Computed values

We ran PBEsol on CuAlSSe [I212121] (+3% biaxial strain in the (010) plane, other dimensions held) and found that its theoretical min. direct gap is 1.006 eV.

When Ga2Al3As4Sb [Imm2] is calculated with HSE06, the theoretical min. direct gap is 1.565 eV.

We ran HSE06@PBE on SnClI [Pnma, No. 62] (under uniaxial strain of +0.5% in the [010] direction) and found that its theoretical min. direct gap is 3.119 eV.

When Ag2HfWO6 [R3, No. 146] is calculated with HSE06, the theoretical min. direct gap is 3.697 eV.

When Zn4In2AsPN8 [Pm, No. 6] is calculated with r2SCAN, the theoretical min. direct gap is 1.661 eV.

When GeSi5 [P2/c, No. 13] is calculated with r2SCAN, the theoretical min. direct gap is 0.708 eV.

We ran LDA on CsAlS2 [C2/c, No. 15] (under uniaxial strain of -0.75% in the [010] direction) and found that its theoretical min. direct gap is 3.198 eV.

We ran DD-RSH-CAM on MoS2 (molybdenum(IV) sulfide) [P-6m2, No. 187] (+1.5% isotropic strain within the (0001) plane) and found that its theoretical min. direct gap is 2.170 eV.

We ran HSE06 on HgZn4SeTe4 [Cm, No. 8] and found that its theoretical min. direct gap is 1.356 eV.

When Na6AsPS8 [Pm, No. 6] (under uniaxial strain of +1% in the [001] direction) is calculated with HSE06, the theoretical min. direct gap is 3.437 eV.

We ran r2SCAN on ordered Hf0.5Ti0.5Se2 [C2/m, No. 12] (remark: doubtful: the gap is so narrow that the bands may be crossed or inverted) and found that its theoretical min. direct gap is 0.056 eV.

We ran sX-LDA on Ag4In4Se5S3 [P1, No. 1] and found that its theoretical min. direct gap is 1.163 eV.